First-principles data

trigonal lithium metaniobate, titanium at the lithium position (Ti_Li) by DFT-r2SCAN -> Bader charge of the Ti atom (defect charge +3) 2.35 e, Bader charge of the Ti atom (defect charge +2) 2.16 e, Bader charge of the Ti atom (defect charge +1) 2.10 e
clean anatase TiO2(101), top Ti atom (originally bonded to 5 O) carrying 2 acac (the surface has 2 H on its O atoms), simulation cell with a 1.55 nm² cross-section parallel to the surface by r2SCAN+rVV10 (remark: a state may be metastable) -> Bader charge of the Ti atom 2.35 e, total Bader charge of the ligands -1.18 e, outward displacement of the Ti atom 1.59 Å, length of the Ti atom's shortest bond to the surface 1.78 Å, number of the Ti atom's remaining bonds to the surface 3
ceria (ceric oxide) (Fm-3m), interstitial titanium (Ti_i) by DFT-r2SCAN (remark: this charge state isn't settled) -> Bader charge of the Ti atom (defect charge +5) 2.21 e
rhombohedral yttrium oxide fluoride (R-3m), interstitial titanium (Ti_i) by DFT-r2SCAN -> Bader charge of the Ti atom (defect charge +4) 2.19 e, Bader charge of the Ti atom (defect charge +3) 2.01 e, Bader charge of the Ti atom (defect charge +2) 1.61 e, Bader charge of the Ti atom (defect charge +1) 1.31 e, Bader charge of the Ti atom (defect charge 0) 1.07 e
zinc-blende CdS (F-43m), Ti on Cd's site by DFT-r2SCAN -> Bader charge of the Ti atom (defect charge +2) 1.86 e, Bader charge of the Ti atom (defect charge +1) 1.71 e, Bader charge of the Ti atom (defect charge 0) 1.44 e
Ti-for-Mo substitution in a freestanding 2H-phase MoS2 monolayer by DFT-HSE06 (remark: such sites, shapes and spins missed their lab check) -> Bader charge of the Ti atom (charge -1) 1.71 e, net spin moment (charge -2) 0.0 μB, distance from the Ti atom to its nearest neighbour, S (charge -2) 2.39 Å, Bader charge of the Ti atom (charge -2) 1.70 e
substitutional Ti on the S site in freestanding 1T-SnS2 monolayer by DFT-HSE06 (remark: the same atoms are lower as another defect; such sites, shapes and spins missed their lab check) -> Bader charge of the Ti atom (charge -1) 1.35 e
AlSb (F-43m), interstitial Ti by r2SCAN+rVV10 -> Bader charge of the Ti atom (defect charge +2) 1.11 e, Bader charge of the Ti atom (defect charge +1) 0.93 e, Bader charge of the Ti atom (defect charge 0) 0.83 e
2H-molybdenum(IV) selenide, titanium at the molybdenum position (Ti_Mo) by r2SCAN+rVV10 (remark: this charge state isn't settled) -> Bader charge of the Ti atom (defect charge 0) 1.57 e
beta-trisilicon tetranitride, interstitial titanium (Ti_i) by DFT-r2SCAN -> Bader charge of the Ti atom (defect charge +3) 1.82 e, Bader charge of the Ti atom (defect charge +2) 1.50 e, Bader charge of the Ti atom (defect charge +1) 1.03 e, Bader charge of the Ti atom (defect charge 0) 0.81 e, Bader charge of the Ti atom (defect charge -1) 0.62 e
rhombohedral LaAlO3 (R-3c), interstitial Ti by DFT-r2SCAN -> Bader charge of the Ti atom (defect charge +1) 1.27 e, Bader charge of the Ti atom (defect charge 0) 1.15 e